At the r²SCAN level, Cu2AgF8 in P21/c, #14 shows a mean Bader basin volume (Ag) of 14.3 Å³, a mean Bader basin volume (Cu) of 9.0 Å³ and a mean Bader basin volume (F) of 13.1 Å³.
At the r2SCAN+rVV10 level, C15H11BrO3S in P-1, #2 shows a formation energy of -0.12 eV/atom.
According to r²SCAN, Ag7Zn2InSb2 in Cmmm has an electrons per atom (filled shells, Ag 4d) of 9.8, a band centre from the Fermi level (filled shells, Ag 4d) of -5.08 eV, an electrons per atom (filled shells, Zn 3d) of 10, a band centre from the Fermi level (filled shells, Zn 3d) of -7.69 eV, an electrons per atom (filled shells, In 5s) of 1.4 and a band centre from the Fermi level (filled shells, In 5s) of -5.92 eV.
At the HSE level, Bi4Ni4Zr3 in I-42m, #121 shows a theoretical band gap of 0.65 eV.